Simulation summary

According to DFT (PBEsol), MoYN3(110) surface [P21/m] (6.0 Å film) has an electron affinity χ of 3.96 eV. According to optPBE-vdW, Ga2In3Sb5(100) surface [I-4m2] (4.5 Å film) has an electron affinity χ of 4.19 eV. According to DFT (r2SCAN), HfCu2BaSe4(001) surface [I222] (4.2 Å film) has an electron affinity χ of 3.02 eV. According to DFT-LDA, TlNa2PO4(100) surface [I-42m] (14.1 Å film) has an electron affinity χ of 3.67 eV. According to TASK, a 2D slab of WSSe [Pmma] (2 layers) has an electron affinity χ of 3.60 eV. According to DFT (PBEsol), the (0001) surface of YLuO3 [R-3] (9.9 Å film) has an electron affinity χ of 1.17 eV. At the DFT-LDA level, HfCu2Tl2S4(010) surface [C2/m] (7.4 Å film) shows an electron affinity χ of 3.81 eV. According to DFT (PBEsol), Al3BN2P2(11-20) surface [P3m1] (8.2 Å film) has an electron affinity χ of 3.80 eV. According to DFT (PBEsol), MnNaSi2O6(110) surface [C2/c] (12.6 Å film) has an electron affinity χ of 5.07 eV. According to rVV10, a 2D slab of Pt4S2Se3Te3 (remark: doubtful) has an electron affinity χ of 4.34 eV. At the DFT (PBEsol) level, HgSb2(110) surface [I41/amd] (8.2 Å film) shows an electron affinity χ of 3.80 eV. According to hybrid DFT (HSE06), In5NP4(11-20) surface [R3m] (6.1 Å film) has an electron affinity χ of 4.14 eV.